Computed values

Q: What does DFT (PBE) give for the (111) facet of diamond (C) (film thickness: 6.2 Å, termination: H)?
A: The distance between the film's outermost nuclei other than H is 4.599 Å and the shortest distance between two atoms other than H is 1.538 Å.